crystal & symmetry & functional & result \\
\hline
tetragonal ordered AlP0.8As0.2 & I-4m2 & PET-OMat-S (machine-learned potential) & C44 58.26 GPa; Hill-averaged Poisson ratio 0.260; theoretical Vickers hardness (Hv, empirical model) 6.852 GPa; vL (polycrystal) 7.348 km/s; S-wave velocity of the polycrystalline material 4.185 km/s; Debye characteristic temperature from elastic data 498.9 K \\
tetragonal Ag2 Be1 S4 Si1 & I-42m & MACE-MPA-0 (machine-learned potential) & C44 25.15 GPa; frequency of the highest optical mode at Γ in the computed cell 509.9 cm⁻¹; Hill-averaged Poisson ratio 0.341; vL (polycrystal) 4.845 km/s; S-wave velocity of the polycrystalline material 2.382 km/s; Debye characteristic temperature from elastic data 295.9 K \\